Simulation summary

hydroxylated monoclinic HfO2(-111), with 2.3 terminal OH, 2.3 bridging OH and 2.3 H2O per nm², O atom (in C5HF6O2; bonded to C, and to Hf of the surface) of reacted hexafluoroacetylacetone (enol) (split into C5HF6O2 (on Hf) and H (on O)), coverage 0.76 per nm²
functional: PBEsol ΔSCF on r2SCAN+rVV10 geometries
remark: its lab check passed, but had no case like this; other products may be lower
core-level O 1s binding energy (from the vacuum level of the adsorbate-free surface, calibrated to one measured line): 537.00 eV
core-level O 1s binding-energy shift (relative to the substrate's own line): 2.11 eV

hydroxylated (-111) face of monoclinic-phase ZrO2 bearing 4.5 bridging OH groups per square nanometer, surface O atom (bonded to 3 Zr, and to Cl of the adsorbate; 0.9 Å below the adsorbate-free surface's top heavy atom) beside intact adsorbed ClF3, coverage 0.75 × 10¹⁴ cm⁻²
functional: HSE06 ΔSCF on r2SCAN+rVV10 geometries
remark: its lab check passed, but had no case like this; at best metastable, as a reacted form is lower
core-level O 1s binding energy (from the vacuum level of the adsorbate-free surface, calibrated to one measured line): 535.25 eV
core-level O 1s binding-energy shift (relative to the substrate's own line): 0.61 eV

α-cristobalite SiO2(101) with OSiMe3 and OH coverages of 2.4 and 2.4 nm⁻², O atom (in a molecule with no bond to the surface; bonded to C and Hf; one of 4 alike) of intact adsorbed Hf(OMe)4, coverage 0.61 × 10¹⁴ cm⁻²
functional: PBEsol ΔSCF on r2SCAN+rVV10 geometries
remark: its lab check passed, but had no case like this; one of several forms of this termination
core-level O 1s binding energy (from the vacuum level of the adsorbate-free surface, calibrated to one measured line): 536.52 eV
core-level O 1s binding-energy shift (relative to the substrate's own line): -0.70 eV

bare α-Al2O3(1-102), O atom (bonded to H and C, and to Al of the surface; donating an H bond to O) of intact adsorbed EtOH, coverage 0.82 per nm²
functional: HSE06 ΔSCF on r2SCAN+rVV10 geometries
core-level O 1s binding energy (from the vacuum level of the adsorbate-free surface, calibrated to one measured line): 538.61 eV
core-level O 1s binding-energy shift (relative to the substrate's own line): 2.70 eV

hydroxylated (0001) slab of hexagonal La2O3 (OH coverage: 10.0 nm⁻²), surface O atom (bonded to O and 5 La; 3.4 Å below the adsorbate-free surface's top heavy atom) beside reacted Cl2 (split into 2 × Cl (on La)), coverage 0.83 × 10¹⁴ cm⁻²
functional: r2SCAN ΔSCF on r2SCAN+rVV10 geometries
remark: its lab check passed, but had no case like this; one of several forms of this termination; the surface is metastable, as it has a lower form; other products may be lower; a little less sure, as it converged slowly
core-level O 1s binding energy (from the vacuum level of the adsorbate-free surface, calibrated to one measured line): 534.95 eV

hydroxylated anatase TiO2 (001) facet with 4.7 singly coordinated OH groups per nm², O atom (bonded to H and P; donating an H bond to O; O-P 1.57 Å) of intact adsorbed BuPO3H2, coverage 0.78 × 10¹⁴ cm⁻²
functional: r2SCAN ΔSCF on r2SCAN+rVV10 geometries
remark: its lab check passed, but had no case like this; the real surface's full reconstruction is left out
core-level O 1s binding energy (from the vacuum level of the adsorbate-free surface, calibrated to one measured line): 538.51 eV
core-level O 1s binding-energy shift (relative to the substrate's own line): 2.86 eV
initial-state part of the O 1s shift (relative to the substrate's own line): 0.74 eV
final-state (screening) part of the O 1s shift (relative to the substrate's own line): 2.12 eV